First-principles data

Task: estimate the r²SCAN+rVV10 result for orthorhombic IrPdSi2 in Pmn2_1.
Answer: near-Fermi-level density of states (DOS, window half-width ≈ 0.2 eV) 0.155 states/eV per atom

Q: What does DFT (PBEsol) give for Sn substituting for Sb (site 2 of 6) in In2GaSb3 in Pm (1 in 12) (remark: doubtful)?
A: The substitution energy is 0.56 eV.

Task: estimate the DFT (PBEsol) result for a (11-20) film of InGaNAs (about 7 Å thick (on the ordered crystal's own axes)).
Answer: unit-cell edge length a 6.261 Å, lattice parameter b 6.926 Å, ⟨dNN⟩ 2.155 Å and vertical distance between the top and bottom atoms 6.854 Å

Task: estimate the DFT-LDA result for a slab model of the (100) surface of AlSb (≈14 Å thick, Sb → As substitution at the outermost Sb sites).
Answer: workfunction 4.38 eV

Q: What does DFT (PBEsol) give for a neutral cobalt vacancy (V(Co)) (site 1 of 2) in tetragonal TiNb3Co8 in P-4m2 (simulation box of 24 atoms)?
A: The average outward displacement of the defect's nearest neighbors is -0.098 Å and the displacement d_max of the most displaced host atom is 0.156 Å.

Task: estimate the PET-OMat-S+D3(BJ) (machine-learned potential) result for the (0001) surface of beta-Si3N4 in P63/m (7.3 Å film).
Answer: E_surf 3.12 J/m²
Experiment gives Si3N4 (phase not stated) a mean surface energy of 1.8 J/m² (clean powder).

Task: estimate the DFT (PBE) result for substitutional tantalum on the zirconium site (Ta(Zr)) in t-ZrO2 (1/8 substitution).
Answer: net spin magnetisation per cell 0.949 μ_B and highest spin magnetic moment among all atomic sites 0.319 μ_B

Q: What does DFT (PBE) give for monoclinic Ga8PAs7 in Cm?
A: The me* is 0.02 mₑ.

Q: What does PW91 give for the (100) surface of monoclinic Co2GeSi in P2_1 (18.1 Å thick) (remark: doubtful: it includes the strain energy of another functional's geometry)?
A: The E_surf is 1.47 J/m².

Q: What does r2SCAN meta-GGA give for Hf2CoCu in P4/mmm?
A: The near-Fermi-level density of states (DOS, window half-width ≈ 0.4 eV) is 0.809 states/eV per atom.

Q: What does RPBE give for the (11-20) surface of rhombohedral TaCu in R-3m (9.7 Å thick)?
A: The workfunction is 3.58 eV.

Q: What does DFT (PBE) give for orthorhombic SiTeS in I2_12_12_1?
A: The polycrystalline P-wave velocity is 3.215 km/s, the polycrystalline transverse sound velocity is 1.958 km/s and the elastic-constant Debye temperature TD is 208.6 K.